DFT results

At the DFT (PBEsol) level, Pt₂Ni (Cmcm, orthorhombic) shows a formation energy from the elements of -0.1 eV/atom.

According to r2SCAN-L, RuCoPbO₆ (P312, trigonal) (remark: doubtful: it includes the strain energy of another functional's geometry) has a formation energy from the elements of -1.2 eV/atom.

At the hybrid DFT (HSE06) level, Mg3Cd3Se2Te4 (P3m1) shows a formation energy from the elements of -0.9 eV/atom.

According to N12, Mn2MoN (P-6m2) has a formation energy from the elements of -0.2 eV/atom.

At the DFT (r2SCAN) level, La₂AsSe (C2/c, monoclinic) shows a formation energy from the elements of -2.1 eV/atom.

At the DFT (r2SCAN) level, Zr4Ti4CuAg3 (I4mm) shows a formation energy from the elements of 0.0 eV/atom.

According to rev-vdW-DF2, Mo₂ZrS₃Te₃ (P3m1, trigonal) has a formation energy from the elements of -0.6 eV/atom.

According to SevenNet-l3i5 (machine-learned potential), BeHg4Se3Te2 (Imm2) has a formation energy from the elements of -0.2 eV/atom.

At the WC level, hafnium diselenide (Pa-3, cubic) (remark: doubtful: it includes the strain energy of another functional's geometry) shows a formation energy from the elements of -1.0 eV/atom.

At the PET-OMat-S+D3(BJ) (machine-learned potential) level, Li2SiSe3 (Cc) shows a formation energy from the elements of -0.9 eV/atom.

At the SevenNet-0 (machine-learned potential) level, RbZrBr₃ (P6₃/mmc, hexagonal) shows a formation energy from the elements of -1.5 eV/atom.

According to DFT (r2SCAN), In₃GaP₂Sb₂ (Pm, monoclinic) (remark: doubtful: it includes the strain energy of another functional's geometry) has a formation energy from the elements of -0.2 eV/atom.

According to r2SCAN+rVV10, VMnSe₅ (P2₁/m, monoclinic) has a formation energy from the elements of -0.7 eV/atom.

At the PET-MAD-S 1.6 (machine-learned potential) level, Be8HfSc3 (Fmmm) shows a formation energy from the elements of -0.1 eV/atom.

At the PET-MAD-S 1.6 (machine-learned potential) level, NaAlSe₂ (I4/mcm, tetragonal) shows a formation energy from the elements of -1.2 eV/atom.

According to PET-OMat-S (machine-learned potential), Hf₃W (Immm, orthorhombic) has a formation energy from the elements of 0.1 eV/atom.

According to mBEEF, PtAuSe₂ (P2/m, monoclinic) (remark: doubtful: it includes the strain energy of another functional's geometry) has a formation energy from the elements of -0.2 eV/atom.

According to rev-vdW-DF2, GaB3N2As2 (Pmm2) has a formation energy from the elements of 0.3 eV/atom.

According to vdW-DF3-opt1, Cu2BiSbS2F4 (Amm2) (remark: doubtful: it includes the strain energy of another functional's geometry) has a formation energy from the elements of -1.4 eV/atom.

According to DFT (r2SCAN), Mn₂InTaO₆ (R3, rhombohedral) has a formation energy from the elements of -2.3 eV/atom.

At the WC level, MoCr₂Ge (Ama2, orthorhombic) (remark: doubtful: it includes the strain energy of another functional's geometry) shows a formation energy from the elements of -0.1 eV/atom.

At the PET-MAD-S 1.6 (machine-learned potential) level, Ga₅Sb₃Se₃ (Pmm2, orthorhombic) shows a formation energy from the elements of -0.4 eV/atom.

According to HSE06+D3(BJ), Nb₂ZrSe₆ (C2/m, monoclinic) has a formation energy from the elements of -1.1 eV/atom.

According to rVV10, C₁₀H₁₀AuN₂S₈ (P-1, triclinic) has a formation energy from the elements of 0.0 eV/atom.